Computed values

Crystal  Space group  System  Functional  Remark  Surface energy σ [J/m^2]
SrLaO2(O2)  Cm  (11-2) surface  r2SCAN  may be polar  0.63
LuCo3Be2(11-21) surface  P6/mmm, hexagonal  -  PBEsol  -  2.45
LaBi5O9(100) surface  Cm, monoclinic  -  r2SCAN+rVV10  perhaps lowered by a distortion  0.38
LiSn(110) surface  Fd-3m, cubic  -  r2SCAN+rVV10  perhaps lowered by a distortion  0.32
CdTeO4  Pbcn  (111) surface  r2SCAN  -  0.76
NdZnGa3(213) surface  I4mm, tetragonal  -  r2SCAN  -  1.01
B2 YMg(100) surface  -  -  r2SCAN  -  1.03
MgCdZn2Te4(110) surface  I-42m, tetragonal  -  r2SCAN  -  0.31